With r²SCAN on HSE06 geometries, we obtain for the (Fe_Ga + C_O) complex in monoclinic gallia (charge +3, spin 2, on the Ga site with 6 O at a mean 2.00 Å and the O site with 3 Ga at a mean 1.87 Å, about Cs symmetry, nucleus: O with 3 Ga at 1.93 to 2.03 Å and 1 Fe at 1.97 Å, 1.97 Å from the atom with the most spin, mean of 2 alike) (remark: the sign means little, as η is near 1) a ¹⁷O quadrupolar coupling constant C_Q of -1.51 MHz.
With DFT-HSE06, we obtain for Al on Hf's site next to Y on Hf's site in monoclinic HfO2 (P21/c) (charge -1, spin 1/2, about C1 symmetry, nucleus: O with 3 Hf at 2.04 to 2.13 Å, 4.9 Å from the atom with the most spin) (remark: this charge is never the stable one; the sign means little, as η is near 1) a ¹⁷O quadrupolar coupling constant C_Q of -0.67 MHz and an asymmetry parameter η of 0.98.
With r²SCAN on HSE06 geometries, we obtain for the (Ta_Hf + La_Hf) complex in HfZrO4 (hafnium zirconate) (#7) (polar orthorhombic phase, Hf and Zr in alternate (001) planes, charge -1, spin 1/2, about C1 symmetry, nucleus: O with 1 Ta at 2.14 Å, 2 Zr at 2.15 to 2.26 Å and 1 Hf at 2.26 Å, 2.14 Å from the atom with the most spin) a ¹⁷O quadrupolar coupling constant C_Q of 0.92 MHz and a net unpaired spin inside the atomic Voronoi polyhedron of 0.042 electrons.
With r²SCAN on HSE06 geometries, we obtain for the (N_O + Al_Zr) complex in monoclinic zirconium oxide (#14) (charge +3, spin 1/2, on the O site with 3 Zr at a mean 2.09 Å, about C1 symmetry, nucleus: O with 1 Al at 1.84 Å and 3 Zr at 2.21 to 2.28 Å, 2.63 Å from the atom with the most spin) (remark: the sign means little, as η is near 1) a ¹⁷O quadrupolar coupling constant C_Q of 0.90 MHz.
Calculations on a Cu_Y center in bixbyite yttrium(III) oxide (charge +2, spin 1, on the Y site with 6 O at a mean 2.28 Å, about C1 symmetry, nucleus: O with 1 Cu at 1.90 Å and 3 Y at 2.30 to 2.51 Å, 2.94 Å from the atom with the most spin) with r²SCAN on HSE06 geometries (remark: a lower, rearranged state exists) yield a ¹⁷O quadrupolar coupling constant C_Q of -6.84 MHz and a net unpaired spin inside the atomic Voronoi polyhedron of 0.049 electrons.
Calculations on the (Cu_i + Ge_Si) complex in α-quartz silicon dioxide (#154) (charge 0, spin 1/2, about C1 symmetry, nucleus: O with 2 Si at 1.65 to 1.66 Å and 1 Cu at 1.98 Å, 1.98 Å from the atom with the most spin) with r²SCAN on HSE06 geometries (remark: this charge is never the stable one; the sign means little, as η is near 1) yield a ¹⁷O quadrupolar coupling constant C_Q of 4.63 MHz.
With DD-PBE0 on HSE06 geometries, we obtain for F on O's site next to F on O's site in rutile TiO2 (P42/mnm) (charge 0, spin 1, about C2 symmetry, nucleus: O with 3 Ti at 1.87 to 2.03 Å, 2.03 Å from the atom with the most spin, mean of 2 alike) (remark: the sign means little, as η is near 1) a ¹⁷O quadrupolar coupling constant C_Q of 1.18 MHz.
Calculations on B on C's site next to O on C's site in C (Fd-3m) (charge -2, spin 1/2, about C1 symmetry, nucleus: O with 1 C at 1.34 Å and 1 B at 1.44 Å, part of the defect, 1.99 Å from the atom with the most spin) with r²SCAN on HSE06 geometries yield a ¹⁷O quadrupolar coupling constant C_Q of -10.4 MHz and a net unpaired spin inside the atomic Voronoi polyhedron of 0.115 electrons.
Calculations on the (Zr_Al + Si_Al) complex in alpha-aluminium oxide (#167) (charge +1, spin 1/2, about C1 symmetry, nucleus: O with 4 Al at 1.89 to 1.99 Å, 3.05 Å from the atom with the most spin) with r²SCAN on HSE06 geometries (remark: this charge is never the stable one) yield a ¹⁷O quadrupolar coupling constant C_Q of 2.37 MHz and a net unpaired spin inside the atomic Voronoi polyhedron of 0.013 electrons.
Calculations on the (S_O + Cu_Zn) complex in ZnO (zinc(II) oxide) (charge +1, spin 1, about Cs symmetry, nucleus: O with 4 Zn at 1.95 to 1.98 Å, 5.39 Å from the atom with the most spin) with r²SCAN on HSE06 geometries (remark: another electronic state than HSE06's) yield a ¹⁷O quadrupolar coupling constant C_Q of -0.56 MHz and a net unpaired spin inside the atomic Voronoi polyhedron of 0.021 electrons.
Calculations on interstitial H in ZrSiO4 (I41/amd) (charge 0, spin 1/2, about C1 symmetry, nucleus: O with 1 Si at 1.61 Å and 2 Zr at 2.19 Å, 2.19 Å from the atom with the most spin) with DD-PBE0 on HSE06 geometries (remark: this charge is never the stable one; the sign means little, as η is near 1) yield a ¹⁷O quadrupolar coupling constant C_Q of -2.73 MHz.
With r²SCAN on HSE06 geometries, we obtain for the (P_Si + B_Si) complex in hafnon (hafnium orthosilicate) (charge +1, spin 1/2, about Cs symmetry, nucleus: O with 1 B at 1.62 Å and 2 Hf at 2.32 to 2.36 Å, with the most spin) a ¹⁷O quadrupolar coupling constant C_Q of -11.4 MHz and a net unpaired spin inside the atomic Voronoi polyhedron of 0.760 electrons.
With r²SCAN on HSE06 geometries, we obtain for Tc on Ti's site in tetragonal SrTiO3 (I4/mcm) (charge +2, spin 1/2, about C1 symmetry, nucleus: O with 1 Ti at 1.96 Å, 1 Tc at 1.98 Å and 2 Sr at 2.73 to 2.75 Å, 1.98 Å from the atom with the most spin) (remark: some of the distortion may be the host's own) a ¹⁷O quadrupolar coupling constant C_Q of -2.69 MHz and a net unpaired spin inside the atomic Voronoi polyhedron of 0.051 electrons.
With DFT-HSE06, we obtain for the (Na_Mg + N_O) complex in MgO (magnesia) (charge +1, spin 1/2, about Cs symmetry, nucleus: O with 6 Mg at 2.09 to 2.15 Å, 2.71 Å from the atom with the most spin, mean of 2 alike) (remark: this charge is never the stable one; the sign means little, as η is near 1) a ¹⁷O quadrupolar coupling constant C_Q of -0.79 MHz and an asymmetry parameter η of 0.98.
With r²SCAN on HSE06 geometries, we obtain for the (Ti_Si + O_C) complex in 4H-carborundum (4H polytype, charge +1, spin 1/2, on the hexagonal site of C and the quasi-cubic site of Si, about Cs symmetry, nucleus: O with 3 Si at 1.90 to 1.92 Å and 1 Ti at 2.13 Å, part of the defect, 2.13 Å from the atom with the most spin) a ¹⁷O quadrupolar coupling constant C_Q of 4.15 MHz and a net unpaired spin inside the atomic Voronoi polyhedron of 0.038 electrons.
Calculations on As on Ge's site next to a vacancy of O in rutile GeO2 (P42/mnm) (charge 0, spin 1/2, about Cs symmetry, nucleus: O with 3 Ge at 1.85 to 1.94 Å, 1.94 Å from the atom with the most spin) with r²SCAN on HSE06 geometries (remark: this charge is never the stable one) yield a ¹⁷O quadrupolar coupling constant C_Q of 7.58 MHz and a net unpaired spin inside the atomic Voronoi polyhedron of 0.067 electrons.
With r²SCAN on HSE06 geometries, we obtain for the (F_O + Al_La) complex in A-lanthanum(III) oxide (charge 0, spin 1/2, on the O site with 6 La at a mean 2.73 Å, about C1 symmetry, nucleus: O with 4 La at 2.33 to 2.39 Å, 2.39 Å from the atom with the most spin) (remark: the cell is far too small for this state) a ¹⁷O quadrupolar coupling constant C_Q of 0.82 MHz and a net unpaired spin inside the atomic Voronoi polyhedron of 0.069 electrons.
With r²SCAN on HSE06 geometries, we obtain for the (Zn_Sn + Ta_Sn) complex in rutile stannic oxide (charge +1, spin 1, about C1 symmetry, nucleus: O with 2 Sn at 2.19 to 2.21 Å and 1 Zn at 2.22 Å, 2.88 Å from the atom with the most spin) a ¹⁷O quadrupolar coupling constant C_Q of -11.4 MHz and a net unpaired spin inside the atomic Voronoi polyhedron of 0.818 electrons.